Computed values

chalcopyrite magnesium silicon arsenide was studied in PET-OMat-S (machine-learned potential) (remark: without LO-TO splitting), where its highest optical phonon frequency at Γ equals 377 cm-1.
Within PET-OMat-S (machine-learned potential), Mg₃V₂As₃ in R32 (remark: without LO-TO splitting) is found to have a highest optical phonon frequency at Γ of 360 cm-1.
Within GGA-PBEsol, HgSTe₄ in Pmmn (remark: doubtful) is found to have a density of electronic states g(E) within roughly 0.4 eV on either side of the Fermi level of 0.632 states/eV per atom.
Within GGA-PBEsol, VMoN2 in P-3m1 (-2.4% biaxial strain in the (0001) plane) is found to have an a-axis lattice constant of 2.716 Å, a c lattice constant of 5.506 Å, a density of 8.259 g/cc, an average nearest-neighbor distance of 2.060 Å, a shortest N–X distance (X in the first shell) of 2.033 Å and a maximum first-shell N–neighbour separation r_max of 2.141 Å.
Within PET-MAD-S 1.6 (machine-learned potential), Pb₃C₂Ge in I4̄m2 is found to have a GH of 24.96 GPa, an isotropic Young's modulus in the Voigt–Reuss–Hill (VRH) scheme of 66.48 GPa, a C11 of 149.6 GPa, a C12 of 22.32 GPa, a C13 of 38.83 GPa and a C33 of 98.19 GPa.
Within GGA-PBE, Ca₂CdGe in Fmmm (+1% uniaxial strain along [001]) is found to have a maximum first-shell Ge–neighbour separation r_max of 3.304 Å and an average strain perpendicular to the loading direction of -0.207 %.
Within r2SCAN+D3(BJ), ordered GaSe₀.₆₂₅S₀.₃₇₅ in Cm is found to have a V/N of 23.4 Å3/atom.
BiGaSb₂Te₆ in R3m was studied in vdW-DF-cx (remark: doubtful: it includes the strain energy of another functional's geometry), where its E_form equals -0.14 eV per atom.
Within DFT-LDA, ordered CdTe₀.₅S₀.₅ in Cm is found to have an E_form of -0.50 eV per atom.
Within PET-OMat-S+D3(BJ) (machine-learned potential), ordered In₀.₅Ga₀.₅As in P3m1 (-0.75% biaxial strain in the (11-20) plane) (remark: without LO-TO splitting) is found to have a highest optical phonon frequency at Γ of 246 cm-1.
Within PET-OMAD-S (machine-learned potential), ZrWO₄F₂ in Pmmm is found to have a GH of 70.58 GPa and an isotropic Young's modulus in the Voigt–Reuss–Hill (VRH) scheme of 182.4 GPa.
zinc-blende ZnS in F-43m was studied in revPBE+D3(BJ), where its GH equals 31.67 GPa, its isotropic Young's modulus in the Voigt–Reuss–Hill (VRH) scheme equals 83.74 GPa, its C11 equals 102.9 GPa, its C12 equals 66.32 GPa and its C44 equals 45.74 GPa. As measured, ZnS (F-43m) has a shear modulus of 33 GPa (cubic, 293 K, polycrystal average from single-crystal data), a Young's modulus of 74 GPa (polycrystal, CVD, treated at high temperature and pressure), a C11 of 104.6 GPa (cubic, 293 K), a C12 of 65 GPa (sphalerite, single crystal, 298 K) and a C44 of 45.1 GPa (cubic, single crystal, 302 K).
Within r²SCAN, ordered W₀.₂₅Mo₀.₇₅Te₂ in Pmm2 (remark: doubtful) is found to have a harmonic mean of the directional hole effective masses of 1.360 m_e.
Sb₂Te₃ (antimony telluride) in R3̄m was studied in PET-OMat-S+D3(BJ) (machine-learned potential), where its C44 equals 22.54 GPa.
Within GGA-PBEsol, Ba₂ZrGeO₆ in Amm2 (on the lattice of Pb2ZrGeO6) is found to have a theoretical minimum direct band gap of 3.030 eV.
K₂InBiI₆ in Fm3̄m (at 4.5 GPa) was studied in r²SCAN, where its theoretical band-gap energy equals 0.00 eV.